Measurements on Zr2TlC (P63/mmc) find a density of 9.17 g/cm³ (M2AX (211 MAX phase), theoretical density from lattice parameters).
Task: estimate the r²SCAN result for Zr₂TlC (P6₃/mmc).
Answer: theoretical density 8.93 g/cm³, decomposition energy (negative if stable) -63 meV per atom, E_coh per atom 6.02 eV/atom and electronic density of states at the Fermi level N(EF) 0.28 per eV per atom

Task: estimate the r²SCAN result for InSbSe₂ (R-3m).
Answer: theoretical density 5.98 g/cm³, E_coh per atom 2.81 eV/atom and electronic density of states at the Fermi level N(EF) 0.028 per eV per atom